DFT results

aluminum orthovanadate (I-4m2, No. 119), +0.5% isotropic strain within the (100) plane
functional: PBE
remark: doubtful
orientationally averaged effective hole mass (harmonic average): 1.969 m_e

SnS, sheet, +0.75% biaxial strain in its plane
functional: r2SCAN
remark: doubtful: it relaxed to a cell whose proportions differ from the given one's by over 8%
orientationally averaged effective hole mass (harmonic average): 0.921 m_e
E_strain: 0.220 meV per atom
mean in-plane 2D stress (positive = tensile): 0.318 N/m

Al4Sr (I4/mmm, No. 139)
functional: PET-OMat-S (machine-learned potential)
cell volume per atom: 22.3 Å3/atom

low-temperature Al11Mn4, +3.6% equibiaxial strain in (100), other strain components zero
functional: PBE
remark: doubtful
average distance from each atom to its closest neighbor: 2.514 angstrom
minimum distance from Al to its nearest neighbors: 2.406 angstrom
longest center-to-vertex distance in the Al coordination polyhedron: 3.069 angstrom

AlN6Sc3Y2 (P3m1, No. 156)
functional: AM05
remark: doubtful: it includes the strain energy of another functional's geometry
ΔEf: -1.76 eV per atom

Al2AsP (P-4m2, No. 115)
functional: PBE
K0: 75 GPa

cadmium germanium diphosphide (R3m, No. 160)
functional: PBE+D3(BJ)
N(E) within ~0.2 eV of EF: 0.256 states/eV per atom
mean magnitude of the group velocity on the Fermi surface: 3.531 10⁵ m/s

cerium tritelluride, two-dimensional crystal, in-plane strain: +2%, biaxial
functional: WC
magnetic moment per atom: 0.16 μB/atom

manganese aluminum (Pm-3m, No. 221), at the lattice parameters of MnFe
functional: PET-OMat-S (machine-learned potential)
K0: 259 GPa

strontium copper tellurate (I4/m, No. 87)
functional: HSE06
calculated band-gap energy: 3.06 eV

Ge3N8Si3 (R3, No. 146), shear strain of +1.5% between the [0001] and [11-20] directions
functional: HSE06@PBE
calculated band-gap energy: 4.57 eV

InN2Sc (I4_1/amd, No. 141)
functional: mBJ
calculated Eg^dir: 2.770 eV